First-principles data

orthorhombic K₂Au₂TiSe₄ [No. 21], at the lattice parameters of K₂Ag₂TiSe₄
functional: GGA-PBEsol
effective mass of electrons: 0.35 m₀

triclinic C₈H₁₀N₁₄O₄ [No. 2], under biaxial strain of +1% in the (001) plane
functional: r2SCAN+D4
remark: doubtful
effective mass of electrons: 4.31 m₀

rhombohedral ordered In₀.₂Al₀.₈P₀.₂As₀.₈ [No. 160]
functional: GGA-PBEsol
effective mass of electrons: 0.34 m₀

monoclinic BaCaAl₂O₅ [No. 8]
functional: r2SCAN meta-GGA
effective mass of electrons: 0.52 m₀